Computed values

With r²SCAN+rVV10, we obtain for Cs2AgU2S6 (C2/m) a mean Bader basin volume V_Bader of Cs of 36.9 Å3, a mean Bader basin volume V_Bader of Ag of 20.6 Å3, a mean Bader basin volume V_Bader of U of 18.8 Å3 and a mean Bader basin volume V_Bader of S of 31.0 Å3.

Calculations on YPd3In2 (P-3m1, No. 164) with r²SCAN yield a mean Bader basin volume V_Bader of Y of 14.1 Å3, a mean Bader basin volume V_Bader of Pd of 20.6 Å3 and a mean Bader basin volume V_Bader of In of 18.0 Å3.